Simulation summary

We ran r²SCAN+rVV10 on a shorted metal-ferroelectric-metal structure of Pca2_1 Hf0.5Zr0.5O2(001) with Mo(110) as top and bottom electrodes (8 cation planes thick, ordered alloy, bcc Mo strained to fit the film, abrupt single-domain model, polarization counted from cubic fluorite, with 1/6 O removed for each outermost cation at its top interface, polarized toward the top interface, planes counted from the interface that the polarization points away from) (remark: not checked against measurements) and found that its mean QTAIM charge of the cations in cation plane 7 is 2.66 e and its mean QTAIM charge of the cations in cation plane 8 is 2.21 e.